HSE06 run on an O vacancy in amorphous In2O3 (in cells of 150 atoms), mean over 9 sites with 3 In around the O site (remark: a learned potential made the glass; probably too shallow; leaves out levels buried in the valence band; some of its traps are shallow in r2SCAN, and may ionise in a larger cell) finished: ε_def − E_CBM (occupied Kohn-Sham level), q = 0 = -0.56 eV
DD-PBE0 run on V_O in amorphous In-W-O (In:W = 14:1 at. ratio), averaged over sites (remark: a learned potential made the glass; leaves out levels buried in the valence band, so may be too shallow; some of its traps are shallow in r2SCAN, and may ionise in a larger cell) finished: ε_def − E_CBM (occupied Kohn-Sham level), q = 0 = -1.44 eV
HSE06 (relaxed in HSE06) run on O-site vacancy in amorphous quaternary In–Hf–Zn–O, In:Hf:Zn = 3:1:2, averaged over sites (remark: a learned potential made the glass; probably too shallow; leaves out levels buried in the valence band, so may be too shallow; some of its traps are shallow in r2SCAN, and may ionise in a larger cell) finished: ε_def − E_CBM (occupied Kohn-Sham level), q = 0 = -1.46 eV
HSE06 run on an O vacancy holding one H in amorphous Sn-Zn oxide (Sn:Zn = 1:1), mean over sites (remark: a learned potential made the glass; not checked against measurements; leaves out levels buried in the valence band, so may be too shallow; some of its traps are shallow in r2SCAN, and may ionise in a larger cell) finished: ε_def − E_CBM (occupied Kohn-Sham level), q = -1 = -0.93 eV
HSE06 run on O-site vacancy in amorphous quaternary In–W–Zn–O, In:W:Zn = 3:1:2, averaged over 5 sites whose O site has 2 In and 2 Zn neighbours (remark: a learned potential made the glass; probably too shallow; leaves out levels buried in the valence band; some of its traps are shallow in r2SCAN, and may ionise in a larger cell) finished: ε_def − E_CBM (occupied Kohn-Sham level), q = 0 = -1.97 eV
r2SCAN run on V_O in amorphous Sn-Zn-O (Sn:Zn = 2:1 at. ratio), averaged over sites (remark: a learned potential made the glass; probably too shallow; leaves out levels buried in the valence band, so may be too shallow; some of its traps are shallow in r2SCAN, and may ionise in a larger cell) finished: ε_def − E_CBM (occupied Kohn-Sham level), q = 0 = -0.46 eV